Pd2AgCu (Fm-3m) by GGA-PBEsol (remark: without LO-TO splitting) → ω_max(Γ) 206 cm-1